DFT results

With r2SCAN+D4, we obtain for Ge2Te3Br4 (P-3m1) an average electron effective mass of 0.38 m₀. With DFT (r2SCAN), we obtain for OsSbSe (#14) an average electron effective mass of 1.78 m₀. Calculations on SrAl2C2 (#164) with r2SCAN+rVV10 yield an average electron effective mass of 0.37 m₀. With DFT (r2SCAN), we obtain for SnGeO4 (Cmmm) an average electron effective mass of 0.24 m₀. Calculations on SrCaPb (#62) with r2SCAN+rVV10 yield an average electron effective mass of 0.26 m₀. With DFT (r2SCAN), we obtain for LiScO2 (lithium scandate) (#141) an average electron effective mass of 0.75 m₀. Calculations on Mn3GeS4 (Pm-3m) with DFT (r2SCAN) yield an average electron effective mass of 0.21 m₀. With r2SCAN+rVV10, we obtain for cubic perovskite thallium manganese chloride (#221) an average electron effective mass of 1.25 m₀. With DFT (r2SCAN), we obtain for Na2Sn2O3 (#199) an average electron effective mass of 0.46 m₀. With DFT (r2SCAN), we obtain for PbV2O6 (lead metavanadate) (#147) an average electron effective mass of 1.48 m₀. Calculations on Sr3PbO4 (#221) with DFT (r2SCAN) yield an average electron effective mass of 0.49 m₀. With DFT (r2SCAN), we obtain for CaMg2Sb2 (#164) an average electron effective mass of 0.33 m₀. With DFT (r2SCAN), we obtain for ZnGeP2 (Pmc21) an average electron effective mass of 0.25 m₀. With DFT (r2SCAN), we obtain for MgTiN2 (Pmmn) an average electron effective mass of 0.45 m₀. Calculations on NaBeSb (#194) with DFT (r2SCAN) yield an average electron effective mass of 0.51 m₀. Calculations on GeO2 (germanium dioxide) (#141) with DFT (r2SCAN) yield an average electron effective mass of 0.30 m₀. With DFT (r2SCAN), we obtain for ordered BSe0.25S0.75 (#156) an average electron effective mass of 0.46 m₀. Calculations on NaPb2SbS4 (#42) with DFT (r2SCAN) yield an average electron effective mass of 0.40 m₀. Calculations on MgP4 (magnesium tetraphosphide) (#14) with DFT (r2SCAN) yield an average electron effective mass of 0.50 m₀. Calculations on LiBiOS (#129) with r2SCAN+rVV10 yield an average electron effective mass of 0.20 m₀. With DFT (r2SCAN), we obtain for K2BeZnP2 (Pmmn) an average electron effective mass of 0.54 m₀. Calculations on CuGe2P3 (#9) with DFT (r2SCAN) yield an average electron effective mass of 0.21 m₀. Calculations on Tl3OCl (#194) with DFT (r2SCAN) yield an average electron effective mass of 0.35 m₀. With r2SCAN+U+rVV10, we obtain for Ag2MnCl4 (#65) an average electron effective mass of 0.33 m₀.